{"formula": "hexagonal ordered In₀.₅Ga₀.₅S", "sg": "P6₃mc", "xc": "DFT (LDA)", "lowest optical phonon at the zone centre (negative if imaginary) [cm⁻¹]": 20.25}
{"formula": "AuCu2Al", "sg": "Pmmm", "xc": "MACE-MPA-0 (machine-learned potential)", "lowest optical phonon at the zone centre (negative if imaginary) [cm⁻¹]": 103.3}
{"formula": "monoclinic VMoGe₄ (vanadium molybdenum germanide)", "sg": "P2₁/m", "xc": "PET-OMat-S (machine-learned potential)", "lowest optical phonon at the zone centre (negative if imaginary) [cm⁻¹]": 95.98}
{"formula": "orthorhombic intermetallic TaNb₂Al₉", "sg": "Immm", "xc": "MACE-MPA-0 (machine-learned potential)", "lowest optical phonon at the zone centre (negative if imaginary) [cm⁻¹]": 155.7}
{"formula": "orthorhombic PdNiGeSi", "sg": "Pmc2₁", "xc": "DFT-PBEsol", "lowest optical phonon at the zone centre (negative if imaginary) [cm⁻¹]": 108.9}
{"formula": "orthorhombic HfMoAs₂ (hafnium molybdenum arsenide)", "sg": "Imm2", "xc": "PET-OMAD-S (machine-learned potential)", "lowest optical phonon at the zone centre (negative if imaginary) [cm⁻¹]": 115.7}
{"formula": "Ti3NbN4", "sg": "P4/mmm", "xc": "MACE-MPA-0 (machine-learned potential)", "lowest optical phonon at the zone centre (negative if imaginary) [cm⁻¹]": 97.05}
{"formula": "monoclinic intermetallic Au₃CuSn₄", "sg": "C2/m", "xc": "SevenNet-0 (machine-learned potential)", "lowest optical phonon at the zone centre (negative if imaginary) [cm⁻¹]": 20.67}
{"formula": "Mn2FeNi", "sg": "P4/mmm", "xc": "MEAM (force field)", "lowest optical phonon at the zone centre (negative if imaginary) [cm⁻¹]": 179.3}
{"formula": "rhombohedral AgCu₃O₂ (silver copper oxide)", "sg": "R3̄m", "xc": "DFT-PBE", "lowest optical phonon at the zone centre (negative if imaginary) [cm⁻¹]": 80.49}
{"formula": "trigonal TaMoN₂ (tantalum molybdenum nitride)", "sg": "P3̄m1", "xc": "SevenNet-l3i5 (machine-learned potential)", "lowest optical phonon at the zone centre (negative if imaginary) [cm⁻¹]": 39.41}
{"formula": "monoclinic RuCoGeSi", "sg": "P2₁", "xc": "MACE-MPA-0 (machine-learned potential)", "lowest optical phonon at the zone centre (negative if imaginary) [cm⁻¹]": 129.2}